inverse perovskite Ba₃GeO in Pnma by r2SCAN+rVV10 → electron density of states mass 0.52 m_e, effective density of conduction states at 300 K 9.3e+18 per cm³, distance to the next conduction band 0.10 eV, hole mass 0.64 m_e, hole density of states mass 1.8 m_e, effective density of valence states at 300 K 6e+19 per cm³
SrLaCuAlO₅ in Pbcm by DFT-r2SCAN → electron density of states mass 2.1 m_e, effective density of conduction states at 300 K 7.8e+19 per cm³, distance to the next conduction band of its spin 0.51 eV, hole mass 0.58 m_e, hole density of states mass 1.8 m_e, effective density of valence states at 300 K 6e+19 per cm³
CsLiPbCl₄ in P2₁/m by r2SCAN+rVV10 → electron density of states mass 2.8 m_e, effective density of conduction states at 300 K 1.2e+20 per cm³, distance to the next conduction band 0.09 eV, hole mass 2.8 m_e, hole density of states mass 4.6 m_e, effective density of valence states at 300 K 2.5e+20 per cm³
Li₂O₂ (lithium peroxide) in P6̄m2 by DFT-r2SCAN → electron density of states mass 1.6 m_e, effective density of conduction states at 300 K 5.1e+19 per cm³, distance to the next conduction band 4.90 eV, hole mass 2.7 m_e, hole density of states mass 4.4 m_e, effective density of valence states at 300 K 2.3e+20 per cm³
Na₂InBS₄ in I4̄ by DFT-r2SCAN → electron density of states mass 0.36 m_e, effective density of conduction states at 300 K 5.4e+18 per cm³, distance to the next conduction band 0.94 eV, hole mass 0.77 m_e, hole density of states mass 0.77 m_e, effective density of valence states at 300 K 1.7e+19 per cm³
NaAgCaCl₄ in Imma by r2SCAN+rVV10 → electron density of states mass 0.43 m_e, effective density of conduction states at 300 K 7.1e+18 per cm³, distance to the next conduction band 1.25 eV, hole mass 3.3 m_e, hole density of states mass 3.4 m_e, effective density of valence states at 300 K 1.6e+20 per cm³
KBe₂AlF₈ in R3̄m by DFT-r2SCAN → electron density of states mass 0.64 m_e, effective density of conduction states at 300 K 1.3e+19 per cm³, distance to the next conduction band 2.29 eV, hole mass 17 m_e, hole density of states mass 28 m_e, effective density of valence states at 300 K 3.8e+21 per cm³
C₁₈H₁₃N₃O₃ in P1̄ by r2SCAN+rVV10 → electron density of states mass 9.4 m_e, effective density of conduction states at 300 K 7.3e+20 per cm³, distance to the next conduction band 0.13 eV, hole mass 2.4 m_e, hole density of states mass 4.2 m_e, effective density of valence states at 300 K 2.2e+20 per cm³